First-principles data

tetragonal molybdenum(IV) oxide, starting from the rutile prototype
functional: PBE
remark: doubtful
density of states within about 0.2 eV of the Fermi energy: 0.301 states/eV per atom
DOS spin polarization near E<sub>F</sub>: 66.30 %

tetragonal TiRh, (110) in-plane biaxial strain of -3%, no out-of-plane cell relaxation
functional: PBE
density of states within about 0.2 eV of the Fermi energy: 1.204 states/eV per atom
avg. Fermi velocity v<sub>F</sub>: 3.694 10⁵ m/s
E<sub>strained</sub> − E<sub>unstrained</sub>: 40.14 meV/atom
mean biaxial stress (tension positive): -14.75 GPa